First-principles data

InSn3 (Fm-3m) (+1.6% axial strain along [111] at fixed cross-section) was studied in DFT (r2SCAN), where its density of states within about 0.2 eV of the Fermi level equals 0.572 states/eV per atom, its energy relative to the unstrained cell equals 1.143 meV/atom and its uniaxial stress, positive in tension equals 0.681 GPa.
Within DFT (PBE), Ga4NP2As (R3m) is found to have a density of 4.643 g/cm³, a mean distance to the nearest neighbour of 2.248 Å, a lattice constant a of 3.785 Å, a lattice constant c of 37.16 Å and a mean distance from the Ga site to its first shell of neighbours of 2.318 Å.
VSn2S6 (P-3m1) was studied in PBE+D3(BJ), where its density of states within about 0.2 eV of the Fermi level equals 0.290 states/eV per atom, its spin polarisation near the Fermi level equals 85.69 % and its largest spin moment on one atom equals 1.177 μB.
NiAl3 (R-3m) (-0.75% [0001] uniaxial strain) was studied in EAM (force field) (remark: doubtful: it relaxed to a cell whose proportions differ from the given one's by over 8%), where its energy relative to the unstrained cell equals 0.389 meV/atom and its uniaxial stress, positive in tension equals -1.185 GPa.